Calculated properties

| crystal | symmetry | method | remark | density of states within about 0.4 eV of the Fermi level [states/eV per atom] |
|---|---|---|---|---|
| tin selenide Sn5Se7 | C2/m | mBEEF | doubtful | 0.224 |
| titanium iron silicide TiFeSi | Pnma | r2SCAN | - | 0.401 |